Simulation summary

At the r2SCAN+U+rVV10 level, rhombohedral BiNi2TiO6 (R3, rhombohedral) shows a mass density of 7.05 g/cm3 and an energy above the lowest-energy combination of other phases of 90 meV atom⁻¹.
According to HSE06+D3, triclinic HgWI6 (P-1, triclinic) has a mean atomic volume of 34.2 Å^3/atom.
At the r2SCAN+U level, monoclinic Lu2NiO5 (C2/c, monoclinic) shows a mass density of 9.23 g/cm3 and an energy above the lowest-energy combination of other phases of 116 meV atom⁻¹.
According to DFT (r2SCAN), WFe2P (I-42m) has a heat of formation of -0.15 eV per atom.
According to DFT (r2SCAN), tetragonal Fe3Rh4In (P4/mmm, tetragonal) has a largest atomic magnetic moment of 3.47 μB, a magnetization of 1.38 T, an absolute DOS spin polarization at EF of 63 % and an energetic preference for ferromagnetism over the lowest-lying alternative ordering of 45 meV per magnetic atom.
Measurements on SmS (Fm-3m) find a formation enthalpy of -103.2 kcal/mol (298 K). According to DFT (r2SCAN), cubic SmS (Fm-3m, cubic) has a heat of formation of -2.31 eV per atom.
At the r2SCAN+rVV10 level, monoclinic Ag3GaI4 (P21/m, monoclinic) shows a calculated direct gap Eg^dir of 1.93 eV.
At the r2SCAN+U level, the (001) surface of CaMnO3 (Pnma) shows a γ_surf of 1.40 J/m².
According to DFT (r2SCAN), cubic SbAs (P213, cubic) has a G of 10 GPa and a Young's modulus of 26 GPa.
According to r2SCAN+rVV10, Heusler Ba2HgSn has a mass density of 6.73 g/cm3, an energy above the lowest-energy combination of other phases of -28 meV atom⁻¹ and an E_coh of 2.94 eV per atom.
At the DFT (r2SCAN) level, tetragonal CaTa2Ni4 (I4/mmm, tetragonal) shows a heat of formation of -0.21 eV per atom.
At the r2SCAN+U level, tetragonal Ca2W2O7 (I41/a, tetragonal) shows a heat of formation of -2.67 eV per atom.
At the DFT (r2SCAN) level, Sr2Y2CP2 (P4mm) shows a mean atomic volume of 28.8 Å^3/atom.
At the DFT (r2SCAN) level, hexagonal SrHgSn(10-13) (P63mc, hexagonal) shows a γ_surf of 0.67 J/m².
At the r2SCAN+rVV10 level, tetragonal Mn4PdPt3(1 1 2) (I4/mmm, tetragonal) shows a workfunction of 4.45 eV.
At the r2SCAN+rVV10 level, Ag2CdSnTe4 (I-42m) shows a heat of formation of -0.22 eV per atom.
At the DFT (r2SCAN) level, Sr4Ni2O7 (C2/m) shows a mass density of 5.42 g/cm3, an energy above the lowest-energy combination of other phases of -1 meV atom⁻¹, an E_coh of 5.12 eV per atom and a DOS at the Fermi level of 0.08 per eV per atom.
At the r2SCAN+U level, NaFe4In5Mo6O32 (P1) shows a mass density of 5.70 g/cm3 and an energy above the lowest-energy combination of other phases of 32 meV atom⁻¹.
According to r2SCAN+U, triclinic Ni7Fe22O40 (P-1, triclinic) has a largest atomic magnetic moment of 3.96 μB, a magnetization of 0.38 T and an energetic preference for ferromagnetism over the lowest-lying alternative ordering of -227 meV per magnetic atom.
At the hybrid DFT (HSE06) level, monoclinic Mg3Mn2N4 (C2/m, monoclinic) shows a mean atomic volume of 10.8 Å^3/atom.
According to DFT (r2SCAN), monoclinic IrSiO4 (C2, monoclinic) has a mass density of 6.93 g/cm3, an energy above the lowest-energy combination of other phases of 78 meV atom⁻¹, an E_coh of 5.77 eV per atom and a DOS at the Fermi level of 0.21 per eV per atom.
According to hybrid DFT (HSE06), monoclinic Sr2AlGeRu2O10 (P2/c, monoclinic) has a calculated Eg of 1.11 eV.
At the DFT (r2SCAN) level, HfMnB4 (Pbam) shows a magnetization M of 0.00 μB/atom.
According to r2SCAN+rVV10, monoclinic Bi4O5S (P2/c, monoclinic) has a magnetization M of 0.00 μB/atom.